With r2SCAN+rVV10, we obtain for the band of the bend of OH bonded to Si (mixed with the Si-O stretch of OH bonded to Si; motion of the slab's own bonds; the higher in wavenumber of 2 such; one mode per cell) at the reacting site before the step O-H* + SiPh(OMe)3 → O-SiPh(OMe)2* + MeOH on amorphous SiO2 with 4.1 OH per nm² (1.5 nm² cell) (remark: such values missed their lab check in r2SCAN+rVV10; one small patch, and a learned potential made the glass; less sure, as it couples to atoms that were held) a wave number (harmonic) of 868 cm-1.
Calculations on a N–Se defect pair (N<sub>i</sub>–Se<sub>Si</sub>) in silicon (Si) (charge +1, Cs symmetry, local vibrational mode: the 3rd highest of 3, mostly of atoms other than the defect's N) with RPBE at r2SCAN's lattice yield an ω<sub>harm</sub> (64-site cell, 1 k-point) of 583 cm-1.